## MgRh3In2 [P-3m1]
MACE-MPA-0 (machine-learned potential) results
bulk modulus B_0: 133 GPa

## HBr phase III [Cmc21], external pressure of 0.5 GPa
vdW-DF-cx results
calculated minimum vertical band gap: 4.967 eV

## Pt2Au3 [R-3m], +2% biaxial strain in the (0001) plane
HSEsol results
mean density of states in a window of roughly ±0.2 eV centred on E_F: 0.349 states/eV per atom
⟨σ_∥⟩ (tension positive): 6.015 GPa

## Ni2AuIn3 [Cmmm]
MACE-MPA-0 (machine-learned potential) results
enthalpy of formation: -0.18 eV atom⁻¹

## HfRuNiSi2 [I-4m2]
rVV10 results
enthalpy of formation: -0.61 eV atom⁻¹

## In5P4Sb [Cm], ε_[100] = +1%, uniaxial
Hartree-Fock results
volume per atom: 28.6 A^3/atom

## WRe2S2Se4 [Cm]
PET-OMat-S+D3(BJ) (machine-learned potential) results
enthalpy of formation: -0.44 eV atom⁻¹

## AuAlSe2 [P-4m2]
HSE06 results
calculated minimum vertical band gap: 0.699 eV

## Ga2AlAs3 [I-4m2], at 0.5 GPa
r2SCAN results
remark: without LO-TO splitting
highest optical phonon frequency at Γ: 384 cm^-1

## Li4BaP2 [R-3m]
PET-OMAD-S (machine-learned potential) results
min. optical phonon freq. at Γ (imag. as negative): 90.49 cm^-1
isotropic average of the lattice thermal conductivity tensor at room temperature: 3.000 W/m-K
phonon thermal conductivity perpendicular to the c-axis at room temperature: 3.115 W/m-K
c-axis κ_lat at room temperature: 2.769 W/m-K
isotropic average of the lattice thermal conductivity tensor at room temperature in the absence of isotopic disorder: 3.039 W/m-K

## Ca4IrRhAg2N2 [I4/mmm]
LDA results
mean density of states in a window of roughly ±0.4 eV centred on E_F: 0.391 states/eV per atom
maximum zone-centre vibrational frequency of the computational cell: 934.4 cm^-1

## HfNb3N4 [Pmm2]
PBEsol results
mean density of states in a window of roughly ±0.2 eV centred on E_F: 0.360 states/eV per atom
G_H: 193.5 GPa
E_Hill: 483.8 GPa
ν_H: 0.250
longitudinal wave velocity of the polycrystalline aggregate: 7.625 km s⁻¹
isotropic aggregate V_S: 4.401 km s⁻¹

## Cu2CdSiSe4 [I-42m]
PBEsol results
volume per atom: 21.9 A^3/atom

## VSnO4 [Cmmm]
HSE06 results
net magnetic moment μ: 0.17 μ_B/atom

## Sn4Ge7Si [P3m1]
PET-OMat-S (machine-learned potential) results
min. optical phonon freq. at Γ (imag. as negative): 25.44 cm^-1

## CuCNO [P63mc]
MACE-MPA-0 (machine-learned potential) results
min. optical phonon freq. at Γ (imag. as negative): -149.8 cm^-1

## ZnSnBi2 [R3m]
LDA results
remark: without LO-TO splitting
highest optical phonon frequency at Γ: 188 cm^-1

## In2GaAsBi2 [I-4m2]
LDA results
remark: without LO-TO splitting
highest optical phonon frequency at Γ: 201 cm^-1

## Mn2Fe2PdNi [P2/m]
PBEsol results
remark: doubtful
longitudinal wave velocity of the polycrystalline aggregate: 5.795 km s⁻¹
isotropic aggregate V_S: 3.542 km s⁻¹
elastic-constant Debye temperature T_D: 520.9 K

## Cs2AuAs [Cmcm], biaxially strained by +1.5% in the (001) plane
AM05 results
total energy per atom referenced to zero strain: 1.432 meV atom⁻¹
⟨σ_∥⟩ (tension positive): 0.424 GPa

## Mg2SiGeO6 [C2/m]
r2SCAN results
enthalpy of formation: -2.56 eV atom⁻¹

## Pt8NiAu [P4/m]
PBEsol+SOC results
remark: doubtful: it includes the strain energy of another functional's geometry
ΔE_mix vs. I4/m Pt4Au and I4/m Pt4Ni: 5.346 meV atom⁻¹

## TiCoSi [P4/nmm], at 10 GPa
HSE06 results
calculated VBM–CBM gap: 0.00 eV

## Ru2Al3 [I4/mmm], ε_[100] = +1%, uniaxial
PBEsol+DMFT results
largest lasting magnetic moment of any d shell in the paramagnetic regime: 0.032 μ_B
maximum instantaneous local moment of a d shell: 1.367 μ_B
quasiparticle mass enhancement: 1.081

## Ba3GeS3O2 [Cmm2]
r2SCAN results
one-third of the trace of the high-frequency dielectric tensor: 4.137
isotropically averaged refractive index n(λ → ∞): 2.034

## CuPb2As3 [Cc], -1.5% biaxial strain in the (010) plane
LDA results
mean density of states in a window of roughly ±0.4 eV centred on E_F: 0.260 states/eV per atom
total energy per atom referenced to zero strain: 3.570 meV atom⁻¹
⟨σ_∥⟩ (tension positive): -1.415 GPa

## Sc3AlN4 [Pm-3m], biaxially strained by +4.5% in the (001) plane
PET-OMat-S (machine-learned potential) results
volume per atom: 11.6 A^3/atom

## Li3RhO4 [Cmmm]
r2SCAN results
remark: not the ground state
highest spin magnetic moment among all atomic sites: 0.934 μ_B

## NaHS [I4/m]
PBEsol results
static dielectric constant κ: 10.4

## LiLuNiSn [F-43m], biaxially strained by -1% in the (001) plane
LDA results
min. optical phonon freq. at Γ (imag. as negative): 151.1 cm^-1

## Hf2S [P63/mmc], biaxially strained by -1.2% in the (10-10) plane
LDA results
total energy per atom referenced to zero strain: 4.456 meV atom⁻¹
⟨σ_∥⟩ (tension positive): -3.313 GPa

## MgAg2Al2 [C2/m], biaxially strained by +3.6% in the (001) plane
LDA results
volume per atom: 17.0 A^3/atom